{"formula": "BiLi2NbO6", "sg": "R3, #146", "case": "ε_biax = +3.6% in the (0001) plane, all other strains zero", "xc": "MACE-MPA-0 (machine-learned potential)", "energy relative to the unstrained cell [meV/atom]": 21.81, "mean in-plane stress, positive in tension [GPa]": 7.243}
{"formula": "Ba3SrNb2O9", "sg": "P-3m1", "xc": "GGA-PBEsol", "lattice constant a [Å]": 5.915, "lattice constant c [Å]": 7.660, "density [g/cm³]": 5.934, "mean distance to the nearest neighbour [Å]": 2.163, "shortest distance from Sr to its first shell of neighbours [Å]": 2.382, "longest distance from Sr to its first shell of neighbours [Å]": 2.382}
{"formula": "AgKO", "sg": "F-43m, #216", "xc": "GGA-PBE", "lowest optical phonon at the zone centre (negative if imaginary) [cm⁻¹]": 63.47}
{"formula": "GeO6Si2", "sg": "C222, #21", "case": "fixed SnSi2O6 cell", "xc": "PBE0", "calculated smallest direct gap [eV]": 6.489}
{"formula": "delafossite AgAlO2", "sg": "R-3m", "xc": "DFT-LDA", "shear modulus (Hill average) [GPa]": 68.74, "Young's modulus (Hill average) [GPa]": 183.8, "elastic constant C11 [GPa]": 326.2, "elastic constant C12 [GPa]": 93.42, "elastic constant C13 [GPa]": 84.42}
{"formula": "Co5Fe7Ni2", "sg": "P2/m, #10", "xc": "GGA-PBEsol", "volume [Å³ per atom]": 11.0}
{"formula": "Cu2Eu2PtSi5", "sg": "Ibam, #72", "xc": "PBE+U", "largest spin moment on one atom [μB]": 6.680}
{"formula": "rock-salt HfC", "sg": "Fm-3m", "case": "-1.6% biaxial strain in the (001) plane", "xc": "DFT-LDA", "density of states within about 0.2 eV of the Fermi level [states/eV per atom]": 0.146}